Computed values

r²SCAN+D3(BJ) run on C3S8 in P-1, at 3 GPa finished: longest distance from C to its first shell of neighbours = 1.723 Å, change in volume = -13.31 %